First-principles data

[r2SCAN+rVV10] 2×1-reconstructed Si(001) with all other surface sites terminated by Cl, reaction SiHCl3(g) → SiCl3* + H* (dissociative adsorption) at the two atoms of one dimer (bare Si and bare Si), slab area 2.36 nm² per cell (remark: not checked against measurements): energy change on reactant adsorption (adsorbed minus separated) = -0.61 eV, product energy relative to the isolated reactants = -2.24 eV
[HSE06-D3(BJ)//r2SCAN+rVV10] Si₀.₅Ge₀.₅(100)-2×1 with one H saturating the dangling bond of each dimer atom, etch step (*Si)Si(OH)3 + H2O(g) → *SiH + Si(OH)4(g) (H2O breaking the last Si-Si back bond; once the site has reacted with 2 H2O), 1.22 nm² cell, at the silicon atom that initially has bonds of 1.63, 1.64 and 1.65 Å to oxygen and 2.36 Å to silicon and loses the 2.36 Å bond (remark: not checked against measurements; one random arrangement of the alloy): energy change on adsorption of the intact reactant (negative if bound) = -0.43 eV
[HSE06-D3(BJ)//r2SCAN+rVV10 with a ωB97M-V cluster correction] low-cristobalite SiO₂(101) surface with 4.9 F per 100 Å², etch step (*O)SiF3 + H2O(g) → *OH + SiF3(OH)(g) (H2O breaking the last Si-O back bond; once the site has reacted with 2 HF), supercell cross-section 1.63 nm² (remark: not checked against measurements): energy change on adsorption of the intact reactant (negative if bound) = -0.51 eV, net energy change from isolated reactants to isolated products = 0.24 eV, ΔE_rxn from isolated reactants to adsorbed products (before desorption) = -0.36 eV, desorption energy E_des of the volatile product = 0.60 eV
[ωB97M-V//r2SCAN+rVV10] Si₃N₄(0001) (β phase) covered by NH₂ at 6.0 per nm² and NH at 6.0 per nm², etch step (*N)SiF3 + NH3(g) → *NH + SiF3(NH2)(g) (NH3 breaking the last Si-N back bond; once the site has reacted with 2 HF), 1.50 nm^2 surface supercell (remark: not checked against measurements): energy of adsorption before the reaction step (negative if bound) = -0.56 eV, energy of reaction between the separated reactants and the separated products = 0.25 eV, energy of the separated products relative to the separated reactants, at the most favourable site found = 0.10 eV